Calculations on Sc2O2Se (P-3m1) with SevenNet-0 (machine-learned potential) yield a formation energy of -2.97 eV per atom.
With WC, we obtain for ZnInGaSe3Te (P1) a formation energy of -0.51 eV per atom.
With DFT (PBEsol), we obtain for LaYPt2B2N2 (P4mm) a formation energy of -1.20 eV per atom.
With rVV10, we obtain for HfTiNbGa (P4mm) (remark: doubtful: it includes the strain energy of another functional's geometry) a formation energy of -0.22 eV per atom.